Task: estimate the GGA-PBE result for the point defect Mn_Co⁰ in MnCoF₄ [Cmm2, #35] (relative to the pure elements, supercell of 24 atoms) (remark: doubtful).
Answer: defect formation energy -1.71 eV

Q: What does GGA-PBEsol give for the point defect Va_O⁰ (next to 1 Zr) in Pb₂ZrTiO₆ [Pmm2, #25] (relative to the pure elements, supercell of 30 atoms)?
A: The defect formation energy is 5.00 eV.

Task: estimate the GGA-PBE result for HfNbCrN₃ [P3m1, #156].
Answer: theoretical smallest direct gap 0.254 eV

Task: estimate the GGA-PBE result for In₂GaP₂As [Cm, #8].
Answer: mean distance from Ga to its 4 nearest neighbours 2.465 Å